DFT results

According to HSE06, ordered Rb₀.₂₅K₀.₇₅I [Cmmm, orthorhombic] (at the lattice parameters of RbTl₃I₄) has a mean nearest-neighbor separation of 3.569 Å and a ⟨d⟩ from the K site to its 6 NNs of 3.579 Å. At the r2SCAN+D3(BJ) level, Sn3Pt2Se10 [P-3m1] (on the lattice of Sn3Pt2S10) shows a mean nearest-neighbor separation of 2.576 Å and a ⟨d⟩ from the Se site to its 3 NNs of 2.578 Å.